Within PBEsol, zinc-blende GaAs (F-43m) (-4.5% biaxial strain in the (111) plane) (remark: doubtful) is found to have an out-of-plane strain normal to (111) of 2.229 %.